compound, case, theory, remark, result
AlHI* → AlH* + I* on the Al-terminated Al₃Ti(110) surface, -, optB88-vdW//rev-vdW-DF2, the same calculation in rev-vdW-DF2 missed its lab check; the top lies below the separated reactants or products, "intrinsic activation energy of the surface step, from the adsorbed reactant 0.11 eV"
reaction Rh(acac)(CO)2* → Rh(CO)2* + acac* on Rh(111) precovered with 5.1 O per nm², "1.57 nm² cell, acac: acetylacetonate", rev-vdW-DF2, "this method missed its lab check on clean surfaces' barriers; the barrier may be too high, as the path starts above the reactants' lowest state", "intrinsic activation energy of the surface step, from the adsorbed reactant 1.41 eV; E_a,app (from the gas-phase reactant) -1.14 eV; ΔΔE_TS (covered − clean, each vs. gas phase) 1.18 eV"
"H-transfer step from adsorbed CHCCHCHCHCHO to the Ru(0001) surface, CHCCHCHCHCHO* → CHCCHCCHCHO* + H*", -, r2SCAN+rVV10//rev-vdW-DF2, the same calculation in rev-vdW-DF2 missed its lab check, "intrinsic activation energy of the surface step, from the adsorbed reactant 0.37 eV"
the reaction MoO(PhEt)* → Mo(PhEt)* + O* on Mo(110), PhEt: ethylbenzene, rev-vdW-DF2, this method missed its lab check; the saddle has no imaginary mode on a rigid slab, "intrinsic activation energy of the surface step, from the adsorbed reactant 0.79 eV"
reaction CH2C* → CH2* + C* on Mo/Si-terminated tetragonal MoSi2(110), -, r2SCAN+rVV10//rev-vdW-DF2, the same calculation in rev-vdW-DF2 missed its lab check, "intrinsic activation energy of the surface step, from the adsorbed reactant 1.93 eV"
elementary step SiH₂Cl* → SiHCl* + H* on the Si-terminated (011) surface of MnP-type RhSi (axes b < a < c), -, r2SCAN+rVV10//rev-vdW-DF2, the same calculation in rev-vdW-DF2 missed its lab check, "intrinsic activation energy of the surface step, from the adsorbed reactant 0.44 eV"
reaction Ti(NH2)CpCl2* → TiCp(NH)Cl2* + H* on N/Ti-terminated TiN(100), -, rev-vdW-DF2, this method missed its lab check; further bonds break past the saddle, "intrinsic activation energy of the surface step, from the adsorbed reactant 1.20 eV"
reaction cyclo[CH2CH2CH2CHCHCH]* → chd* + H* on Mo/N-terminated β-Mo2N(001), "chd: 1,3-cyclohexadiene", optB88-vdW//rev-vdW-DF2, the same calculation in rev-vdW-DF2 missed its lab check, "intrinsic activation energy of the surface step, from the adsorbed reactant 0.41 eV"
AlI₄* → AlI₃* + I* on the Al-terminated Al₃Ta(110) surface, -, r2SCAN+rVV10//rev-vdW-DF2, the same calculation in rev-vdW-DF2 missed its lab check; a bond is so stretched that an adsorbate may be little more than its pieces, "intrinsic activation energy of the surface step, from the adsorbed reactant 0.04 eV"
Si₂Cl₆* → SiCl₂SiCl₃* + Cl* on the Si-terminated NiSi₂(111) surface, -, optB88-vdW//rev-vdW-DF2, the same calculation in rev-vdW-DF2 missed its lab check, "intrinsic activation energy of the surface step, from the adsorbed reactant 0.64 eV; E_a,app (from the gas-phase reactant) -0.01 eV"
scission of surface-bound CH₃CH into surface-bound CH₃ and CH on the Co/Si termination of CoSi(100), -, optB88-vdW//rev-vdW-DF2, the same calculation in rev-vdW-DF2 missed its lab check, "intrinsic activation energy of the surface step, from the adsorbed reactant 1.15 eV"
reaction CH2C(C)CH* → CH2CC* + CH* on Al-terminated RuAl(100) precovered with 1.9 tmm per nm², "1.07 nm² cell, tmm: trimethylenemethane", r2SCAN+rVV10//rev-vdW-DF2, "the same calculation in rev-vdW-DF2 missed its lab check on clean surfaces' barriers; the barrier may be far too high, as the path may not begin at the reactant's lowest pose", "intrinsic activation energy of the surface step, from the adsorbed reactant 1.19 eV; reverse activation barrier from the separately adsorbed products 1.11 eV; ΔΔE_TS (covered − clean, each vs. gas phase) -0.07 eV"
SiBr₂I* → SiBr₂* + I* on the Si-terminated TaSi₂(10-12) surface, -, optB88-vdW//rev-vdW-DF2, the same calculation in rev-vdW-DF2 missed its lab check, "intrinsic activation energy of the surface step, from the adsorbed reactant 0.08 eV"
CH₂NH* → CHNH* + H* on the Al-terminated θ-CuAl₂(001) surface, -, RPBE//rev-vdW-DF2, -, "intrinsic activation energy of the surface step, from the adsorbed reactant 1.39 eV; E_a,app (from the gas-phase reactant) -0.51 eV"
"H-transfer step from adsorbed AlHI₂ to the Cu(111) surface, AlHI₂* → AlI₂* + H*", -, rev-vdW-DF2, this method missed its lab check, "intrinsic activation energy of the surface step, from the adsorbed reactant 0.28 eV; E_a,app (from the gas-phase reactant) -1.94 eV"
the reaction SiH3OCH(CH2N(CH3)2)(CH3)* → dmap* + SiH3* on Ni-terminated δ-Ni2Si(100) (axes b < a < c), dmap: 1-dimethylamino-2-propoxide, RPBE//rev-vdW-DF2, it probably has a faster way to split, "intrinsic activation energy of the surface step, from the adsorbed reactant 1.78 eV; E_a,app (from the gas-phase reactant) 0.30 eV"
the reaction PF* → F* + P* on Co(0001), -, optB88-vdW//rev-vdW-DF2, the same calculation in rev-vdW-DF2 missed its lab check, "intrinsic activation energy of the surface step, from the adsorbed reactant 0.70 eV"
the reaction AlCl3* → AlCl2* + Cl* on Al/Ni-terminated NiAl(110) precovered with 12.8 Al per nm², 0.94 nm² cell, optB88-vdW//rev-vdW-DF2, "the same calculation in rev-vdW-DF2 missed its lab check on clean surfaces' barriers; the barrier may be too high, as the path starts above the reactants' lowest state; the surface itself rearranges", "intrinsic activation energy of the surface step, from the adsorbed reactant 0.55 eV; E_a,app (from the gas-phase reactant) -1.17 eV; ΔΔE_TS (covered − clean, each vs. gas phase) 0.16 eV"
reaction SiCl3* → SiCl2* + Cl* on Si-terminated ZrSi2(021) (axes c < a < b), -, rev-vdW-DF2, "this method missed its lab check; the barrier may be too low, as DFT didn't follow the whole path", "intrinsic activation energy of the surface step, from the adsorbed reactant 0.30 eV"
reaction Pt(MeCp)(CH3)2* → Pt(MeCp)(CH3)* + CH3* on Si-terminated PtSi(011) (axes b < a < c), -, optB88-vdW//rev-vdW-DF2, "the same calculation in rev-vdW-DF2 missed its lab check; the barrier may be far too high, as the path may not begin at the reactant's lowest pose", "intrinsic activation energy of the surface step, from the adsorbed reactant 0.82 eV"
the reaction SiH3* → SiH2* + H* on Co/Si-terminated CoSi2(110), -, optB88-vdW//rev-vdW-DF2, the same calculation in rev-vdW-DF2 missed its lab check, "intrinsic activation energy of the surface step, from the adsorbed reactant 0.20 eV"
CH₃C* → CH₃* + C* on Ni/Si-terminated NiSi(111), -, r2SCAN+rVV10//rev-vdW-DF2, the same calculation in rev-vdW-DF2 missed its lab check, "intrinsic activation energy of the surface step, from the adsorbed reactant 2.26 eV"
elementary step BBB* → B2* + B* on the Si-terminated (011) surface of IrSi (axes b < a < c), -, optB88-vdW//rev-vdW-DF2, the same calculation in rev-vdW-DF2 missed its lab check; the saddle has no imaginary mode on a rigid slab, "intrinsic activation energy of the surface step, from the adsorbed reactant 0.73 eV"
the reaction CH2NH* → CH2* + NH* on Hf/N-terminated HfN(100), -, RPBE//rev-vdW-DF2, the program warned about an electronic state, "intrinsic activation energy of the surface step, from the adsorbed reactant 1.24 eV; E_a,app (from the gas-phase reactant) -0.21 eV"
dissociation of adsorbed AlH₃Br into adsorbed AlH₂Br and H on the Al/Sc-terminated Al₃Sc(111) surface, -, optB88-vdW//rev-vdW-DF2, the same calculation in rev-vdW-DF2 missed its lab check; the saddle has no imaginary mode on a rigid slab; the saddle is mainly another motion than the bond's breaking, "intrinsic activation energy of the surface step, from the adsorbed reactant 0.05 eV"
Si₂H₆* dissociation to SiH₃SiH₂* + H* over the Ru/Si-terminated CsCl-type RuSi(110) slab, -, optB88-vdW//rev-vdW-DF2, the same calculation in rev-vdW-DF2 missed its lab check; an adsorbate has partly split; it probably has a faster way to split, "intrinsic activation energy of the surface step, from the adsorbed reactant 0.53 eV"
IrO(CHD)(ad) → IrO(ad) + CHD(ad) on iridium (111), "chd: 1,3-cyclohexadiene", r2SCAN+rVV10//rev-vdW-DF2, the same calculation in rev-vdW-DF2 missed its lab check, "intrinsic activation energy of the surface step, from the adsorbed reactant 1.60 eV"
the reaction AlH2I* → AlH2* + I* on Al-terminated γ-TiAl(110), -, r2SCAN+rVV10//rev-vdW-DF2, the same calculation in rev-vdW-DF2 missed its lab check; a bond is so stretched that an adsorbate may be little more than its pieces; the slab's lower magnetic state isn't used, "intrinsic activation energy of the surface step, from the adsorbed reactant 0.45 eV"
the reaction CH2* → CH* + H* on Al/Ir-terminated IrAl(110), -, optB88-vdW//rev-vdW-DF2, the same calculation in rev-vdW-DF2 missed its lab check, "intrinsic activation energy of the surface step, from the adsorbed reactant 0.59 eV"
surface step [Al(C₂H₅)(acac)]_ads → [Al(C₂H₅)]_ads + [acac]_ads on the Al/Co-terminated (110) facet of CoAl, acac: acetylacetonate, optB88-vdW//rev-vdW-DF2, the same calculation in rev-vdW-DF2 missed its lab check; the program warned about an electronic state; the saddle has no imaginary mode on a rigid slab; DFT didn't follow the whole path, "intrinsic activation energy of the surface step, from the adsorbed reactant 0.87 eV"